Q: What does HSE06 give for B on the Si site next to Cl on the C site in 4H-SiC (4H polytype, charge -1, spin 1/2, on the hexagonal site of C and the quasi-cubic site of Si, about C1 symmetry, nucleus: Si with 4 C at 1.88 to 1.89 Å, 2.68 Å from the atom with the most spin) (remark: rough, as it's sensitive to the k-mesh; the isotropic part lacks core polarization)?
A: The isotropic hyperfine interaction with the ²⁹Si nucleus is -32.3 MHz and the ²⁹Si anisotropic hyperfine parameter b (with A∥ = a + 2b) is -1.31 MHz.

Q: What does HSE06 give for Zr on the Si site next to Li at an interstitial site in alpha-quartz SiO2 (charge 0, spin 1/2, about C2 symmetry, nucleus: Si with 4 O at 1.59 to 1.62 Å, 3.2 Å from the atom with the most spin, mean of 2 alike) (remark: the isotropic part lacks core polarization)?
A: The isotropic hyperfine interaction with the ²⁹Si nucleus is -3.10 MHz and the ²⁹Si anisotropic hyperfine parameter b (with A∥ = a + 2b) is -0.38 MHz.